{"compound": "Co3PtN", "space_group": "Pm-3m", "system": "-1% biaxial strain in the (001) plane", "method": "DFT-HSE06", "min. optical phonon freq. at Γ (imag. as negative) [cm-1]": 139.7}
{"compound": "monoclinic Ag3Tl2BiO6", "space_group": "C2/m, monoclinic", "system": "-0.8% equibiaxial strain in (100)", "method": "TASK", "calculated minimum direct energy gap [eV]": 2.184}